formula  case  theory  remark  core-level Ga 2p3/2 binding energy (from the vacuum level of the adsorbate-free surface, calibrated to one measured line) [eV]
amorphous InGaZnO4 with a surface OH density of 6.9 nm⁻²  surface Ga atom (bonded to 5 O; 4.4 Å below the adsorbate-free surface's top heavy atom) beside intact adsorbed AlMe2Cl, coverage 0.86 per nm²  PBEsol ΔSCF on r2SCAN+rVV10 geometries  its lab check passed, but had no case like this; one small patch, and a learned potential made the glass; the surface is metastable, as it has a lower form; its calibration, in a metal, may not carry over; a bond of the surface opens  1121.77